Simulation summary

DFT-HSE06 predicts that the (001) surface of La4Al2O9 (space group P21/c) (ending in 2 O over La, La, O, half a plane of O and Al, from the bulk band edges) has an electron affinity (EA) of 0.41 eV. DFT-HSE06 gives the (1 0 1) surface of LaAg₂InF₈ (lanthanum silver indium fluoride) (space group P2/m, monoclinic) (terminated by F over F and 2 F, from the bulk band edges) an electron affinity (EA) of 4.52 eV. DFT-HSE06 gives the (0 0 1) surface of Ag₂MnCr₂Se₆ (silver manganese chromium selenide) (space group C2/m, monoclinic) (terminated by half a plane of Ag over 3 Se, from the bulk band edges) an electron affinity (EA) of 3.79 eV. DFT-r2SCAN gives a (1 0 0)-oriented gallium vanadate surface (space group C2/m, monoclinic) (terminated by O over V, from the bulk band edges) an electron affinity (EA) of 6.76 eV. DFT-r2SCAN predicts that the (1 0 0) surface of LuYO₂(O₂) (space group Cm, monoclinic) (terminated by O over O and Y, from the bulk band edges) has an electron affinity (EA) of 1.98 eV. DFT-HSE06 gives a (0 0 1)-oriented titanium triselenide surface (space group P2₁/m, monoclinic) (terminated by 2 Se over Ti, from the bulk band edges) an electron affinity (EA) of 4.68 eV. DFT-r2SCAN gives the (1 0 0) surface of Ta-Pt-Al compound TaPtAl (space group F4̄3m, cubic) (terminated by Pt over TaAl, from the bulk band edges) an electron affinity (EA) of 4.55 eV. DFT-HSE06 predicts that a (0 0 1)-oriented Ge₅Si₁₁ surface (space group Cm, monoclinic) (terminated by half a plane of Ge over Ge and Ge, from the bulk band edges) has an electron affinity (EA) of 3.67 eV. DFT-r2SCAN gives the (0 1 0) surface of ScNbIr₂Sb₂ (scandium niobium iridium antimonide) (space group Pmn2₁, orthorhombic) (terminated by ScSb over Ir, from the bulk band edges) an electron affinity (EA) of 3.29 eV. DFT-HSE06 predicts that a (0 0 1)-oriented Sn₂H₃CPO₃Cl₂ surface (space group P1̄, triclinic) (terminated by Cl over Sn, from the bulk band edges) has an electron affinity (EA) of 3.40 eV. DFT-r2SCAN predicts that a (1 0 1)-oriented zinc silicate phase II surface (terminated by half a plane of Zn over Zn and O, from the bulk band edges) has an electron affinity (EA) of 3.38 eV. DFT-HSE06 predicts that the (1 0 0) surface of Mg₆ZrO₈ (magnesium zirconium oxide) (space group Fm3̄m, cubic) (terminated by O over Mg₄O₂, from the bulk band edges) has an electron affinity (EA) of 0.23 eV. DFT-HSE06 predicts that the (110) surface of Cu2ZnSiSe2S2 (space group C2) (ending in half a plane of Zn over S, from the bulk band edges) has an electron affinity (EA) of 3.77 eV. r2SCAN+rVV10 predicts that a (2 0 1̄)-oriented Si₂Se₃S surface (space group Cm, monoclinic) (terminated by Se over S, from the bulk band edges) has an electron affinity (EA) of 3.71 eV. r2SCAN+rVV10 predicts that the (0 1 0) surface of WMoSe₄ (tungsten molybdenum selenide) (space group Cmm2, orthorhombic) (terminated by 2 Se over WMo, from the bulk band edges) has an electron affinity (EA) of 4.08 eV. r2SCAN+rVV10 gives the (001) surface of C6H4Cl3CsN2O3 (space group P21/m) (ending in Cl (out of HCl) over Cl, C, C, H (out of HCl) and N, from the bulk band edges) an electron affinity (EA) of 2.41 eV. DFT-HSE06 gives the (1 0 2̄) surface of Ba₄Bi₂O₉ (barium bismuth oxide) (space group P1̄, triclinic) (terminated by O over 2 O, from the bulk band edges) an electron affinity (EA) of 3.02 eV. DFT-r2SCAN gives the (001) surface of SrBiO3 (space group P21/c) (ending in 2 O over 2 Bi, from the bulk band edges) an electron affinity (EA) of 4.17 eV. r2SCAN+rVV10 predicts that a (1 1 1̄)-oriented Ge₅Te₄Se surface (space group C2/m, monoclinic) (terminated by half a plane of Se over Ge, from the bulk band edges) has an electron affinity (EA) of 4.18 eV. r2SCAN+rVV10 predicts that a (0 0 1)-oriented K₂CdSb(SH)S₃ surface (space group P1̄, triclinic) (terminated by K over Sb, from the bulk band edges) has an electron affinity (EA) of 1.66 eV. DFT-HSE06 gives the (100) surface of PtGaTaO6 (space group P42nm) (ending in 3 O over PtGaTa, from the bulk band edges) an electron affinity (EA) of 5.86 eV. DFT-HSE06 predicts that a (1 1 0)-oriented ZnGa₂GeN₄ surface (space group I4̄2m, tetragonal) (terminated by ZnGeN₂ over N, from the bulk band edges) has an electron affinity (EA) of 3.60 eV. DFT-HSE06 gives the (1 0 1̄) surface of MgZn₃O₄ (magnesium zinc oxide) (space group Cm, monoclinic) (terminated by Zn₂O₂ over MgZnO₂, from the bulk band edges) an electron affinity (EA) of 4.09 eV. r2SCAN+U gives the (101̄0) surface of SrMnF₆ (strontium manganese fluoride) (space group R3̄m, rhombohedral) (terminated by F over 2 F and SrMn, from the bulk band edges) an electron affinity (EA) of 6.18 eV.